Computed values

- intermetallic NbW, (010)-oriented slab, about 11 Å thick ({100} on the underlying cubic axes), with Mo for the outermost W: PBEsol DOS within ~0.2 eV of E$_{F}$ 0.887 states/eV per atom
- IrRuLaAsP (C222$_{1}$, no. 20): HISS (remark: doubtful: the cell and its end members may not have kept one structure) ΔE$_{mix}$ vs. I-4m2 LaRuIrAs$_{2}$ and I-4m2 LaRuIrP$_{2}$ -3.239 meV atom⁻¹